amorphous InGaZnO4 (cooled at 3 K/ps), H atom (neighbours Zn at 1.52 Å (which has 3 O), Zn at 2.11 Å (4 O); nearest O at 2.14 and 2.54 Å) at an O vacancy with one H 2.8 Å away (charge 0; as H on metal; the missing O was bonded to 1 Ga and 3 Zn; the metals nearest to the vacant site are Zn at 1.9 Å, In at 2.2 Å, Zn at 2.6 Å, Zn at 2.7 Å and Zn at 3.1 Å) by r2SCAN (remark: a learned potential made the glass; it may ionize in a larger cell; this form is never the stable one in HSE06) → net s spin on the atom (in its PAW sphere) 0.011 electrons